Simulation summary

At the DFT-r2SCAN level, Yb2Ni21B6 (space group Fm-3m) shows a magnitude of the Yb spin magnetic moment with spin-orbit coupling of 0.40 μ_B and a net spin moment μS from a spin-orbit calculation of 2.20 μB per formula unit.

According to DFT-r2SCAN, FeNi14Ir (space group Amm2) has a magnitude of the Fe spin magnetic moment with spin-orbit coupling of 3.12 μ_B, a magnitude of the Ir spin magnetic moment with spin-orbit coupling of 0.63 μ_B and a net spin moment μS from a spin-orbit calculation of 14.14 μB per formula unit.

According to DFT-r2SCAN, Mg2FePt9 (space group P4/mmm) has a magnitude of the Fe spin magnetic moment with spin-orbit coupling of 3.53 μ_B.

According to r2SCAN+U, Li2NiNpO6 (space group P1) has a magnitude of the Ni spin magnetic moment with spin-orbit coupling of 1.08 μ_B and a net spin moment μS from a spin-orbit calculation of 1.02 μB per formula unit.

At the DFT-r2SCAN level, Hf3Zr3MnSn2 (space group P-62m) shows a magnitude of the Mn spin magnetic moment with spin-orbit coupling of 2.58 μ_B.

According to DFT-r2SCAN, LiMnTeO6 (space group P312) has a magnitude of the Mn spin magnetic moment with spin-orbit coupling of 2.25 μ_B and a net spin moment μS from a spin-orbit calculation of 2.00 μB per formula unit.

At the DFT-r2SCAN level, FrEuO2 (space group P63/mmc) shows a magnitude of the Eu spin magnetic moment with spin-orbit coupling of 6.00 μ_B and a net spin moment μS from a spin-orbit calculation of 5.97 μB per formula unit.

According to r2SCAN+rVV10, Tl3Ce2ZrSe6 (space group C2/m) has a magnitude of the Ce spin magnetic moment with spin-orbit coupling of 1.05 μ_B and a magnitude of the Zr spin magnetic moment with spin-orbit coupling of 0.41 μ_B.

According to r2SCAN+U, CoMnPa2O8 (space group I-4) has a magnitude of the Co spin magnetic moment with spin-orbit coupling of 2.90 μ_B and a magnitude of the Mn spin magnetic moment with spin-orbit coupling of 3.26 μ_B.

At the r2SCAN+rVV10 level, InNpSnCl6 (space group P-31c) shows a magnitude of the Np spin magnetic moment with spin-orbit coupling of 3.56 μ_B and a net spin moment μS from a spin-orbit calculation of 3.88 μB per formula unit.

According to DFT-r2SCAN, Pu2TeF3 (space group C2/m) has a magnitude of the Pu spin magnetic moment with spin-orbit coupling of 4.58 μ_B and a net spin moment μS from a spin-orbit calculation of 10.72 μB per formula unit.

At the DFT-r2SCAN level, Hf2Ti3Bi (space group Fmmm) shows a magnitude of the Ti spin magnetic moment with spin-orbit coupling of 0.58 μ_B.

According to DFT-r2SCAN, Ti6IrAu (space group Pm-3) has a magnitude of the Ti spin magnetic moment with spin-orbit coupling of 0.39 μ_B and a net spin moment μS from a spin-orbit calculation of 1.00 μB per formula unit.

According to DFT-r2SCAN, MgRhPt6 (space group P4/mmm) has a magnitude of the Rh spin magnetic moment with spin-orbit coupling of 0.85 μ_B, a magnitude of the Pt spin magnetic moment with spin-orbit coupling of 0.21 μ_B and a net spin moment μS from a spin-orbit calculation of 2.04 μB per formula unit.

At the DFT-r2SCAN level, NaPuO(AsO4) (space group C2/c) shows a magnitude of the Pu spin magnetic moment with spin-orbit coupling of 3.31 μ_B and a net spin moment μS from a spin-orbit calculation of 3.85 μB per formula unit.

At the DFT-r2SCAN level, KAg2PtF8 (space group P-1) shows a magnitude of the Ag spin magnetic moment with spin-orbit coupling of 0.28 μ_B.

According to r2SCAN+rVV10, GaUCl6 (space group C2/m) has a magnitude of the U spin magnetic moment with spin-orbit coupling of 1.03 μ_B.

At the r2SCAN+rVV10 level, Pa2ICl8 (space group C2/m) shows a magnitude of the Pa spin magnetic moment with spin-orbit coupling of 0.37 μ_B and a net spin moment μS from a spin-orbit calculation of 0.81 μB per formula unit.

At the r2SCAN+U+rVV10 level, CsTlFe2I8 (space group P-3) shows a magnitude of the Fe spin magnetic moment with spin-orbit coupling of 3.80 μ_B.

At the DFT-r2SCAN level, Cs3Sr2PuO6 (space group C2/m) shows a magnitude of the Pu spin magnetic moment with spin-orbit coupling of 2.60 μ_B.

According to DFT-r2SCAN, TaRuPt2 (space group I4/mmm) has a magnitude of the Ru spin magnetic moment with spin-orbit coupling of 0.82 μ_B, a magnitude of the Pt spin magnetic moment with spin-orbit coupling of 0.20 μ_B and a net spin moment μS from a spin-orbit calculation of 1.08 μB per formula unit.

At the r2SCAN+rVV10 level, KPdNpTe3 (space group P21/m) shows a magnitude of the Np spin magnetic moment with spin-orbit coupling of 3.23 μ_B.

According to DFT-r2SCAN, La6CoSn2S14 (space group P3) has a magnitude of the Co spin magnetic moment with spin-orbit coupling of 2.51 μ_B and a net spin moment μS from a spin-orbit calculation of 3.00 μB per formula unit.

According to r2SCAN+rVV10, Rb3NaU2Te6 (space group C2/m) has a magnitude of the U spin magnetic moment with spin-orbit coupling of 2.08 μ_B and a net spin moment μS from a spin-orbit calculation of 3.83 μB per formula unit.